MgGeN2 in P3m1, +1.5% uniaxial strain along [0001] by DFT (r2SCAN) → atomic volume 12.0 A^3/atom
orthorhombic MgSnO₂ in Pmc2₁ by PET-OMat-S (machine-learned potential) → atomic volume 17.5 A^3/atom
FeNiP2Br2 in Pm, at 6 GPa by SevenNet-l3i5 (machine-learned potential) → atomic volume 14.9 A^3/atom
Cd2BiNTe6 in P31m by DFT (PBE) → atomic volume 28.6 A^3/atom